First-principles data

FeCoSi2 (P21) / r2SCAN / volume 10.7 Å^3/atom
RbLuZnSe3 (Cmcm) / r2SCAN / volume 28.0 Å^3/atom
Sn4GeTe4Se (R3m) / HSE06 / calculated band gap Eg 0.35 eV
Ni4BeAlSi4 (P-3m1) / r2SCAN / E_form -0.44 eV atom⁻¹
Ag2MnSe4 (I-42d) / a learned potential, which relaxed it where DFT didn't / MLIP-relaxed volume 25.45 Å^3/atom / E_form (relaxed and evaluated with an ML potential) -0.249 eV atom⁻¹ / MLIP hull distance at the MLIP-optimized geometry 93 meV atom⁻¹
Eu2SiO4 (P-3m1) / r2SCAN+U, with Eu²⁺ and U = 5 eV / lowest empty 4f level in r2SCAN+U 12.2 eV / uppermost filled 4f level position calculated with r2SCAN + Hubbard U 2.7 eV
BeAlBO4 (I212121) / r2SCAN / mass density 3.34 g/cm³ / formation energy ΔEcp relative to the most competing phases 122 meV atom⁻¹ / crystal binding energy relative to isolated atoms 6.41 eV atom⁻¹
Ba3CdSn2 (P-3m1) / r2SCAN / calculated band gap Eg 0.00 eV
K2CaTe2 (Ibam) / PBE / mass density 2.82 g/cm³ / formation energy ΔEcp relative to the most competing phases 62 meV atom⁻¹ / crystal binding energy relative to isolated atoms 2.92 eV atom⁻¹
MnB2O4 (C2/c), transition: Néel / r2SCAN+U fit to orders, Monte Carlo / T_N from exchange constants fitted to spin-configuration energies 36 K
LaSc(BO3)2 (C2) / r2SCAN / E_form -3.26 eV atom⁻¹
KPdCrF6 (F-43m) / r2SCAN+U+rVV10 / volume 14.8 Å^3/atom
Pd5In4 (P-3m1) / the RPA on formation and cohesion (on PBEsol's orbitals) / RPA atomization energy per atom 3.56 eV atom⁻¹
Sr5CdSn3 (P63/mcm) / r2SCAN / volume 35.0 Å^3/atom
KBaMgF5 (P4/nmm) / an optimally tuned hybrid with spin-orbit coupling / calculated band gap Eg 11.03 eV
RbH2SBr (Pmma) / G₀W₀@r2SCAN / calculated Eg,dir − Eg (G0W0, no excitonic effects) 0.00 eV
Na2MgFeF6 (C2/m) / r2SCAN / mass density 3.54 g/cm³ / formation energy ΔEcp relative to the most competing phases 32 meV atom⁻¹ / crystal binding energy relative to isolated atoms 4.43 eV atom⁻¹
TlCoO3 (Pnma) / r2SCAN / mass density 10.02 g/cm³ / crystal binding energy relative to isolated atoms 4.04 eV atom⁻¹
SnTaSe2 (P63/mmc) / r2SCAN+rVV10 / magnetic moment 0.00 Bohr magnetons per atom
KTaSe3 (Pna21) / r2SCAN+rVV10 / magnetic moment 0.00 Bohr magnetons per atom
CsRb2KCl4 (I4/mmm) / evGW0 / calculated band gap Eg 8.49 eV
Na3Mn2FeO6 (C2/m) / r2SCAN+U+rVV10 / mass density 4.33 g/cm³ / formation energy ΔEcp relative to the most competing phases 23 meV atom⁻¹
ScTa2B6 (P6/mmm) / PBE / magnetic moment 0.00 Bohr magnetons per atom
Ag2SrO2 (I41/amd) / r2SCAN+rVV10 / magnetic moment 0.00 Bohr magnetons per atom
BaSrCo2O5 (Pmmm) / r2SCANh / calculated band gap Eg 1.74 eV
Rb2Pt3O4 (R-3m) / r2SCAN+rVV10 / volume 19.2 Å^3/atom
Rb2SbCl6 (I41/amd) / HSEsol / E_form -1.45 eV atom⁻¹
spinel Co2TiO4 (Fd-3m) / HSE06 / magnetic moment 0.86 Bohr magnetons per atom
Si3As2P (P2/m) / HSE06 / calculated band gap Eg 2.01 eV
RuO2F (C2/c) / r2SCAN / current spin polarization along the optimal direction 0.0 % / max. AM spin splitting 0.00 eV / mean altermagnetic band splitting 0.000 eV / stabilization energy of the best altermagnetic state over the best non-altermagnetic state -1.5 meV per magnetic atom
TlCuZrS3 (Cmcm) / r2SCAN / volume 21.7 Å^3/atom
RhSbSe (Pca21) / HSE06 / calculated Eg^dir 1.46 eV